First-principles data

At the HSE level, Cu2Sn2Te3 (P21/c) (at 2 GPa) shows a density of states within about 0.4 eV of the Fermi level of 0.193 states/eV per atom.